First-principles data

compound & symmetry & system & theory & remark & result \\
\hline
ThPtIn & P-62m & (10-10) surface plane, d$_{slab}$ = 13.0 Å & HSE06 hybrid DFT & doubtful: it includes the strain energy of another functional's geometry & surface energy γ 1.5 J/m^2 \\
CaTlSCl & R3m & - & optB88-vdW & - & compression modulus 26 GPa \\